HSE06 run on Na2MnNpTe4 (space group P2/m, no. 10) finished: calculated energy band gap = 0.00 eV
r2SCAN run on TiIrP (space group Pnma, no. 62) finished: average Ti Bader charge = 1.49 e, average Ir Bader charge = -0.82 e, average P Bader charge = -0.67 e
r2SCAN run on DyPdIn (space group P-62m, no. 189) finished: formation enthalpy = -0.92 eV/atom
r2SCAN run on Ti6IrSn (space group Amm2, no. 38) finished: tin electric field gradient (V_zz) = -3.68 ×10²¹ V/m², asymmetry parameter η of the Sn EFG tensor = 0.36
r2SCAN run on InIrSe3 (space group C2/m) finished: average In Bader charge = 1.00 e, average Ir Bader charge = 0.28 e, average Se Bader charge = -0.43 e
r2SCAN run on VWIr2 (space group Cmmm, no. 65) finished: mean V Bader volume = 9.3 Å³, mean W Bader volume = 13.2 Å³, mean Ir Bader volume = 17.4 Å³
r2SCAN+rVV10 run on Rb6PbBr8 (space group R-3) finished: ΔE(VB1–VB2) = 0.18 eV
r2SCAN+rVV10 run on Ca3BiTe4 (space group I4/mmm, no. 139) finished: bismuth electric field gradient (V_zz) = 96.9 ×10²¹ V/m², asymmetry parameter η of the Bi EFG tensor = 0.00, magnitude of the Bi quadrupole coupling constant = 989 MHz, maximum bismuth nuclear quadrupole resonance (NQR) frequency = 165 MHz
r2SCAN+U run on K2Fe(AsO4)2 (space group P-3) finished: max. atomic-sphere spin moment m_s = 3.51 μ_B
r2SCAN run on MgInSn2 (space group Cmcm, no. 63) finished: ε_2^inter(3 eV) = 10, ε_2^inter(5 eV) = 2.2
r2SCAN run on Ba5(BO3)3F (space group Pnma) finished: shear elastic modulus = 23.9 GPa, Young's modulus = 62.8 GPa, lateral contraction ratio ν = 0.32, density = 5.02 g/cm³, inverse volume compressibility = 55.2 GPa, universal anisotropy index A^U = 0.52
r2SCAN run on Y6NiGa2 (space group P-62m) finished: spontaneous magnetization = 0.15 T, Fermi-level spin polarization = 60 %
r2SCAN run on Tl2HAsO4 (space group P1, no. 1) finished: in-plane electron effective mass = 0.47 m0, m*_DOS (electrons) = 0.71 m0, effective density of states in the conduction band at 300 K = 1.5e+19 per cm³, spacing of the two lowest CBs = 2.00 eV, hole eff. mass = 0.92 m0, in-plane m_h* = 1.2 m0
r2SCAN run on Y4RhIn3 (space group P4/mmm, no. 123) finished: average imaginary part of the interband relative permittivity (800–2500 nm) = 32
r2SCAN+rVV10 shifted to the HSE06 gap run on CuMgBr4 (space group C2/m) finished: real part of the refractive index at 589 nm with the electric field 41° off the a axis = 1.50, RI at 589 nm (along b) = 2.01, index of refraction at 589 nm for light polarized 16° from the c-axis = 2.76
r2SCAN run on ScCu6Au6 (space group Immm, no. 71) finished: ε_2^inter(3 eV) = 11, ε_2^inter(5 eV) = 4.8
r2SCAN+rVV10 run on MgCl2·H2O (space group Pnma, no. 62) finished: magnesium electric field gradient (V_zz) = -1.18 ×10²¹ V/m², asymmetry parameter η of the Mg EFG tensor = 0.27, magnitude of the Mg quadrupole coupling constant = 5.69 MHz, maximum magnesium nuclear quadrupole resonance (NQR) frequency = 1.68 MHz, oxygen electric field gradient (V_zz) = -15.7 ×10²¹ V/m², asymmetry parameter η of the O EFG tensor = 0.66
r2SCAN+rVV10 run on Sr2MgBiSb (space group Cmc21) finished: magnitude of the Bi quadrupole coupling constant = 230 MHz, maximum bismuth nuclear quadrupole resonance (NQR) frequency = 35.4 MHz, antimony electric field gradient (V_zz) = -9.21 ×10²¹ V/m², asymmetry parameter η of the Sb EFG tensor = 0.09, magnitude of the Sb quadrupole coupling constant = 121 MHz, maximum antimony nuclear quadrupole resonance (NQR) frequency = 36.2 MHz
r2SCAN run on Co3Si (space group P63/mmc) finished: cobalt electric field gradient (V_zz) = 5.58 ×10²¹ V/m², asymmetry parameter η of the Co EFG tensor = 0.77, magnitude of the Co quadrupole coupling constant = 56.7 MHz, maximum cobalt nuclear quadrupole resonance (NQR) frequency = 11.4 MHz, silicon electric field gradient (V_zz) = -0.67 ×10²¹ V/m², asymmetry parameter η of the Si EFG tensor = 0.00
r2SCAN+U+rVV10 run on Ca3VBr8 (space group R-3m) finished: m_e* = 2.30 m0
r2SCAN run on Ca3Cu7Al2 (space group R-3m, no. 166) finished: Cu 3d orbital occupancy per atom = 9.8, normalized first moment of the occupied Cu 3d projected density of states about E_F = -3.26 eV, Al 3p orbital occupancy per atom = 2.8, normalized first moment of the occupied Al 3p projected density of states about E_F = -3.30 eV
r2SCAN+rVV10 run on tetradymite (Bi14Te13S8) finished: basal-plane hole effective mass = 0.36 m0, m*_h,∥c = 0.41 m0
r2SCAN run on SrCaLa2 (space group R3m, no. 160) finished: La 5d orbital occupancy per atom = 2.3, normalized first moment of the occupied La 5d projected density of states about E_F = -0.83 eV, La 4f orbital occupancy per atom = 0.1, normalized first moment of the occupied La 4f projected density of states about E_F = -0.63 eV
r2SCAN+rVV10 run on C14H18Cl2N2O2 (space group P-1, no. 2) finished: C45 = -2.9 GPa, C46 = 3.8 GPa, C56 = -1.3 GPa
r2SCAN shifted to the HSE06 gap run on AuScO3 (space group Cmmm) finished: RI at 589 nm (along a) = 2.21, RI at 589 nm (along b) = 2.78, index of refraction along c at a wavelength of 589 nm = 2.63
r2SCAN run on Ni5Zn2 (space group Cccm, no. 66) finished: total magnetic moment per atom = 0.26 μB/atom
r2SCAN run on Ba2Ni5Zn12 (space group R-3m, no. 166) finished: ε_1 at 633 nm = -2.1, optical dielectric constant (imaginary part, 633 nm) = 19
r2SCAN run on Y3RhGa5 (space group P-62m, no. 189) finished: ε_1 at 633 nm = 8.1, optical dielectric constant (imaginary part, 633 nm) = 24
r2SCAN+rVV10 run on α-Ti(HAsO4)2·H2O finished: Ti 3d orbital occupancy per atom = 1.9, titanium 3d band centre (filled states only, valence band top at zero) = -3.10 eV, H 1s orbital occupancy per atom = 0.3, hydrogen 1s band centre (filled states only, valence band top at zero) = -6.16 eV, As 4s orbital occupancy per atom = 0.5, arsenic 4s band centre (filled states only, valence band top at zero) = -8.50 eV
r2SCAN run on Sr2CaLaIr (space group P4/mmm, no. 123) finished: DOS(E_F) = 0.70 per eV per atom
r2SCAN+rVV10 run on BPBr6 (space group Pnma, no. 62) finished: m_e* = 2.20 m0
r2SCAN run on Fe5Al3 (space group Cmmm) finished: resistivity–mean free path product along the worst axis = 11.7 ×10⁻¹⁶ Ω m², current spin polarization = 73 %